isolated slab with 8 metal-atom layers built from bulk ferroelectric Pca21 Hf0.5Zr0.5O2 in the (011) orientation, Ps along c, interleaved Hf and Zr atomic layers, nothing adsorbed by LDA on r2SCAN+rVV10 geometries (remark: not checked against measurements) → energy of the uncleaved crystal above the bulk monoclinic phase (space group P21/c) 43.3 meV per cation
isolated slab with 5 metal-atom layers built from bulk Fm-3m ZrO2 in the (111) orientation, each face with 2 O exchanged for NH per 45 Å² by LDA on r2SCAN+rVV10 geometries (remark: not checked against measurements) → energy of the uncleaved crystal above the bulk monoclinic phase (space group P21/c) 94.9 meV per cation